Simulation summary

Within DFT (LDA), Si2GeC in P-4m2 (remark: doubtful: the cell and its end members may not have kept one structure) is found to have an energy of mixing from SiGe and SiC in the F-43m structure of 413.0 meV/atom.
Within DFT-r2SCAN, cubic Si4GeC3 in No. 215 (remark: doubtful: it includes the strain energy of another functional's geometry) is found to have an energy of mixing from SiGe and SiC in the F-43m structure of 428.0 meV/atom.
Within vdW-DF-cx, cubic Si4Ge3C in No. 215 (remark: doubtful: it includes the strain energy of another functional's geometry) is found to have an energy of mixing from SiGe and SiC in the F-43m structure of 254.8 meV/atom.